DFT results

| formula | case | functional | remark | ⁶⁷Zn Fermi contact coupling constant [MHz] | smallest-magnitude principal value of the ⁶⁷Zn hyperfine tensor [MHz] | principal value of A(⁶⁷Zn) with the second-largest magnitude [MHz] | largest-magnitude principal value of the ⁶⁷Zn hyperfine tensor [MHz] |
|---|---|---|---|---|---|---|---|
| amorphous InGaZnO4 (cooled at 3 K/ps) | Zn atom (neighbours O at 1.92, 1.97, 2.01 and 2.12 Å; nearest metal Ga at 2.80 Å; 1.83 Å from the defect) at an O vacancy (charge +1; the missing O was bonded to 1 In, 1 Ga and 1 Zn; nearest metals Ga at 1.6 Å, Zn at 1.8 Å, In at 2.0 Å, Zn at 3.4 Å and In at 3.4 Å) | DFT-r2SCAN | not checked against measurements; a learned potential made the glass; the isotropic part lacks core polarization; this form is never the stable one in HSE06 | 26.7 | 24.4 | 25.9 | 29.9 |